A neutral vacant In site (Va_In) in InGaAl2N4 (space group P-42m) (32-atom supercell) was studied in HSE06 (remark: doubtful), where its calculated maximum gap around the Fermi energy equals 1.140 eV and its calculated gap between the highest occupied and lowest unoccupied levels equals 1.140 eV.